According to PBE+D3(BJ), As substituting for Se (next to 1 Nb and 2 W) in NbWSe4 in Pmma (1 in 16) has a substitution energy of 1.49 eV.

At the MACE-MPA-0 (machine-learned potential) level, vanadium at the tungsten position in Hf2 N6 Nb3 W1 in #156 (1/4 substitution) shows a substitution energy of -1.76 eV.

According to DFT (PBE), hafnium at the tantalum position in Lu1 O4 Ta1 in #13 (1/4 substitution) (remark: doubtful) has a substitution energy of 0.99 eV.

According to MACE-MPA-0 (machine-learned potential), platinum at the cobalt position (site 2 of 2) in Co2 Mg1 in #194 (1/24 substitution) has a substitution energy of -1.13 eV.

According to PBE+rVV10L, gallium at the silicon position (site 1 of 2) in Ge2 Nb1 Si2 Ti3 in #6 (1/8 substitution) (remark: doubtful: it includes the strain energy of another functional's geometry) has a substitution energy of 0.32 eV.

At the DFT (PBE) level, niobium at the vanadium position in Si4 Ta1 Ti2 V1 in #25 (1/4 substitution) shows a substitution energy of -0.20 eV.

At the vdW-DF-C09 level, cadmium at the gallium position in Ga1 In1 O3 in #194 (1/6 substitution) (remark: doubtful: it includes the strain energy of another functional's geometry) shows a substitution energy of 3.72 eV.

At the DFT (PBEsol) level, phosphorus at the selenium position in S1 Se1 Zn2 in #115 (doped at 1 in 8, biaxially strained by -0.8% in the (001) plane) shows a substitution energy of 1.89 eV.

According to DFT (PBE), calcium at the scandium position in Lu1 O7 Sc1 Si2 in #5 (1/4 substitution) has a substitution energy of 3.51 eV.

At the MACE-MPA-0 (machine-learned potential) level, nickel at the aluminum position in Al2 Rh1 in #225 (1/16 substitution) shows a substitution energy of 1.46 eV.

According to MACE-MPA-0 (machine-learned potential), Te substituting for As (next to 3 Al and 1 Ga) in Ga2AlAs3 in P3m1 (1 in 12) has a substitution energy of 0.32 eV.

According to DFT (PBE), oxygen at the nitrogen position in N1 Nb1 Ta1 in #129 (1/8 substitution) (remark: doubtful: it includes the strain energy of another functional's geometry) has a substitution energy of -1.08 eV.

At the DFT (PBE) level, chlorine at the carbon position (next to 3 Hf and 3 Zr) in C3 Hf2 Zr1 in #164 (1/12 substitution) (remark: doubtful: it includes the strain energy of another functional's geometry) shows a substitution energy of 0.67 eV.

According to DFT-LDA, Si substituting for As (site 5 of 6) in GaB5As6 in Cm (1 in 18) (remark: doubtful: it includes the strain energy of another functional's geometry) has a substitution energy of 0.11 eV.

At the DFT (PBEsol) level, In substituting for Zn in YZnGaO4 in R3m (1 in 4) shows a substitution energy of 0.95 eV.

At the DFT-LDA level, phosphorus at the boron position in AlB2-type VB$_{2}$ in #191 (1/16 substitution) (remark: doubtful: it includes the strain energy of another functional's geometry) shows a substitution energy of 3.42 eV.